Calculated properties

| Crystal | Case | Functional | Remark | Total energy with respect to the polar structure [meV per 4-atom cell] |
|---|---|---|---|---|
| SnS-type GeS monolayer | at -2% biaxial strain, in a form that is relaxed from a start with the two planes slid opposite ways, and the metals close together between the chalcogens, on the polar form's lattice | DFT-PBEsol | not checked against measurements; the gap closes, so it's sensitive to the k-mesh | 85.93 |
| SnS-type GeTe monolayer | without the polar distortion, at its own equilibrium lattice | DFT (r2SCAN) | not checked against measurements; the gap closes, so it's sensitive to the k-mesh | 82.30 |